Relaxed structures from a DFT study of C on O's site next to C on O's site in HfZrO4 (Pc); polar orthorhombic phase, Hf and Zr in alternate (001) planes, on the O site with 2 Hf and 2 Zr at a mean 2.19 Å and the O site with 2 Hf and 2 Zr at a mean 2.19 Å

They can include metastable forms, forms that only their symmetry keeps from distorting, and reference structures, such as a clean host or a free molecule. Many lattices were held, and may come from another functional. Learned potentials proposed many of the starting structures, and made any amorphous part.

A supercell with the defect (2 C, 24 Hf, 94 O and 24 Zr atoms, charge +1, net moment 1 μB), relaxed in HSE06:
144
Lattice="-5.2731 -10.1022 5.0861 -5.25 5.0511 -10.1482 5.2808 -5.0511 -10.1641" pbc="T T T"
Zr -0.13 -1.168 -17.759
O -1.372 -4.864 -16.547
O -1.396 0.178 -16.479
O -0.695 -2.195 -15.96
Hf -2.425 -6.242 -15.27
Hf 0.212 -3.871 -15.251
Hf -2.426 -1.199 -15.223
O -3.815 -5.303 -13.994
O -1.195 -4.857 -13.991
O -1.156 0.17 -13.954
O -3.747 -0.186 -13.929
O -4.475 -2.993 -13.539
O -4.564 -7.947 -13.406
O -1.947 -7.202 -13.436
O 0.718 -2.868 -13.44
O -1.909 -2.2 -13.432
Zr -2.774 -8.895 -12.683
Zr -5.401 -6.251 -12.685
Zr -0.183 -6.173 -12.677
Zr -2.754 -3.931 -12.735
Zr 2.482 -3.86 -12.69
Zr -0.136 -1.198 -12.685
Zr -2.732 1.193 -12.678
Zr -5.058 -1.472 -12.431
O -4.036 -10.279 -11.405
O -1.418 -9.917 -11.408
O -4.011 -5.222 -11.406
O 1.221 -5.222 -11.403
O 3.866 -4.854 -11.412
O -1.411 -4.848 -11.367
O -1.368 0.185 -11.394
O -3.932 -0.131 -11.332
O -3.476 -2.712 -11.069
O -3.352 -7.896 -10.867
O -5.986 -7.252 -10.868
O -0.732 -7.244 -10.893
O 1.903 -2.855 -10.871
O -0.735 -2.218 -10.862
O -3.315 2.24 -10.877
O -5.994 -2.239 -10.758
Hf -2.448 -11.28 -10.155
Hf -5.077 -8.929 -10.141
Hf 0.146 -8.919 -10.121
Hf -2.435 -6.249 -10.118
Hf 2.831 -6.194 -10.134
Hf -5.056 -3.936 -10.095
Hf 0.194 -3.877 -10.109
Hf -2.405 -1.169 -10.124
Hf -4.999 1.256 -10.123
O -6.45 0.194 -9.018
O -3.818 -10.289 -8.888
O -1.198 -9.936 -8.886
O -3.794 -5.217 -8.877
O 1.454 -5.226 -8.867
O -6.443 -4.88 -8.873
O 4.079 -4.868 -8.889
O -3.801 -0.169 -8.859
O -1.167 0.17 -8.874
O -1.173 -4.877 -8.787
O -1.926 -12.283 -8.353
O -4.541 -7.924 -8.354
O -1.913 -7.252 -8.352
O -7.174 -7.232 -8.353
O 3.356 -7.228 -8.361
O -7.206 -2.146 -8.359
O 0.697 -7.924 -8.336
O -4.509 -2.874 -8.346
O 0.723 -2.863 -8.34
O -1.914 -2.203 -8.346
O -4.531 2.194 -8.344
Zr -5.414 -1.177 -7.655
Zr -0.154 -11.311 -7.619
Zr -2.777 -8.943 -7.622
Zr 2.488 -8.913 -7.645
Zr -5.404 -6.259 -7.592
Zr 2.483 -3.866 -7.59
Zr -8.042 -3.844 -7.604
Zr -0.136 -1.198 -7.583
Zr -2.756 1.184 -7.593
Zr -0.141 -6.267 -7.545
Zr -2.755 -3.876 -7.525
O 1.244 -10.308 -6.373
O -4.035 -10.289 -6.326
O -1.412 -9.945 -6.344
O -9.308 -5.22 -6.324
O -4.049 -5.235 -6.342
O 1.217 -5.23 -6.299
O -6.673 -4.867 -6.331
O -4.037 -0.186 -6.334
O -1.392 0.178 -6.33
O -1.416 -4.888 -6.094
O -6 -2.21 -5.861
O -0.721 -12.306 -5.799
O -3.361 -7.909 -5.823
O 1.912 -7.911 -5.848
O -0.739 -7.303 -5.817
O -5.975 -7.25 -5.796
O -8.622 -2.86 -5.79
O 1.888 -2.859 -5.776
O -3.359 -2.846 -5.769
O -0.726 -2.218 -5.775
O -3.348 2.194 -5.803
Hf 0.183 -13.978 -5.07
Hf -2.451 -11.29 -5.06
Hf 0.184 -8.986 -5.129
Hf -5.079 -8.937 -5.064
Hf -7.701 -6.2 -5.054
Hf -5.107 -3.883 -5.117
Hf -2.455 -1.153 -5.068
Hf -2.476 -6.343 -4.992
Hf 0.213 -3.877 -4.998
O -3.821 -10.27 -3.804
O -1.183 -9.955 -3.823
O -9.084 -5.228 -3.797
O -3.814 -5.18 -3.821
O -6.451 -4.862 -3.804
O -3.844 -0.155 -3.81
O -1.191 0.214 -3.817
O -1.935 -12.287 -3.257
O -4.5 -7.87 -3.316
O -1.812 -7.285 -3.296
O -7.17 -7.237 -3.271
O -4.686 -2.782 -3.346
O 0.722 -2.844 -3.26
O -1.977 -2.074 -3.245
C -1.095 -4.742 -3.021
Zr -2.762 -8.917 -2.538
Zr -5.422 -6.233 -2.526
Zr -3.028 -3.661 -2.525
Zr -0.162 -1.154 -2.53
C -1.326 -4.901 -1.75
O -4.033 -10.28 -1.25
O -1.397 -9.913 -1.25
O -4.091 -5.182 -1.249
O -3.366 -7.871 -0.753
O -5.995 -7.252 -0.728
O -3.408 -2.809 -0.665
O -0.733 -2.19 -0.715
Hf -2.453 -11.276 0.011
Hf -5.08 -8.92 0.008
Hf -2.472 -6.195 -0.045
O -3.839 -5.226 1.244
O -3.824 -10.266 1.268
O -4.564 -7.921 1.798
